We ran MACE-MPA-0 (machine-learned potential) on BaMn4InO7 [F-43m] (remark: without LO-TO splitting) and found that its ω_max(Γ) is 523 cm⁻¹.
We ran r2SCAN meta-GGA on ZrVCu2Ga4 [P4mm] (remark: without LO-TO splitting) and found that its ω_max(Γ) is 265 cm⁻¹.
We ran MACE-MPA-0 (machine-learned potential) on Co3Ni3Sn2 [Pm] (remark: without LO-TO splitting) and found that its ω_max(Γ) is 222 cm⁻¹.
When TiTaCo2Al4 [Pmm2] is calculated with PET-OMat-S (machine-learned potential) (remark: without LO-TO splitting), the ω_max(Γ) is 364 cm⁻¹.
We ran HSE06+D3(BJ) on C4H6Cl10Si4 [P-1] (at 8 GPa) (remark: without LO-TO splitting) and found that its ω_max(Γ) is 3166 cm⁻¹.
We ran DFT-LDA on C2Cl4N3P [Cmcm] (at 8 GPa) (remark: without LO-TO splitting) and found that its ω_max(Γ) is 1603 cm⁻¹.
When Cd4HfGeO8 [C2/m] is calculated with SevenNet-l3i5 (machine-learned potential) (remark: without LO-TO splitting), the ω_max(Γ) is 634 cm⁻¹.
When ScMnPd2 [P4/mmm] is calculated with MACE-MPA-0 (machine-learned potential) (remark: without LO-TO splitting), the ω_max(Γ) is 218 cm⁻¹.
We ran SevenNet-0 (machine-learned potential) on Mg2V2O7 [C2/m] (remark: without LO-TO splitting) and found that its ω_max(Γ) is 910 cm⁻¹.
When MoWTiHf2N5 [Imm2] is calculated with MACE-MPA-0 (machine-learned potential) (remark: without LO-TO splitting), the ω_max(Γ) is 534 cm⁻¹.
When SiClF3 [Cmc21] (at 4 GPa) is calculated with HSE06+D3 (remark: without LO-TO splitting), the ω_max(Γ) is 995 cm⁻¹.
We ran PET-MAD-S 1.6 (machine-learned potential) on Ba4SnH10 [I4/m] (remark: without LO-TO splitting) and found that its ω_max(Γ) is 961 cm⁻¹.
We ran DFT (PBEsol) on BaMg2Si2O7 [C2/c] (+2% uniaxial strain along [100], other dimensions held) (remark: without LO-TO splitting) and found that its ω_max(Γ) is 1009 cm⁻¹.
We ran PET-OMat-S (machine-learned potential) on CuMn2GeO6 [R3] (remark: without LO-TO splitting) and found that its ω_max(Γ) is 598 cm⁻¹.
When C12H16NiO2S8 [P-1] (at 4 GPa) is calculated with HSE06+D3(BJ) (remark: without LO-TO splitting), the ω_max(Γ) is 3186 cm⁻¹.
When Ni3Ag2Cu2 [I4mm] is calculated with EAM (force field) (remark: without LO-TO splitting), the ω_max(Γ) is 255 cm⁻¹.
We ran PET-MAD-S 1.6 (machine-learned potential) on ZrSiC2 [P-4m2] (remark: without LO-TO splitting) and found that its ω_max(Γ) is 726 cm⁻¹.
We ran DFT (PBEsol) on Cu4CdAl [C2/m] (remark: without LO-TO splitting) and found that its ω_max(Γ) is 297 cm⁻¹.
When Ta5Zr2 [I4/mmm] is calculated with PET-OMAD-S (machine-learned potential) (remark: without LO-TO splitting), the ω_max(Γ) is 163 cm⁻¹.
We ran MACE-MPA-0 (machine-learned potential) on Sr7In3O2 [Cmmm] (remark: without LO-TO splitting) and found that its ω_max(Γ) is 258 cm⁻¹.
When Mg2Zn2SeTe3 [P3m1] is calculated with SevenNet-0+D3(BJ) (machine-learned potential) (remark: without LO-TO splitting), the ω_max(Γ) is 283 cm⁻¹.
When Cd2Pb [Fm-3m] (on the lattice of Mg2Pb) is calculated with DFT (PBEsol) (remark: without LO-TO splitting), the ω_max(Γ) is 107 cm⁻¹.
We ran PET-OMat-S (machine-learned potential) on Pd2Si3 [P-4c2] (remark: without LO-TO splitting) and found that its ω_max(Γ) is 381 cm⁻¹.
When Zn2CdTe3 [Cmc21] is calculated with HSE06 hybrid DFT (remark: without LO-TO splitting), the ω_max(Γ) is 176 cm⁻¹.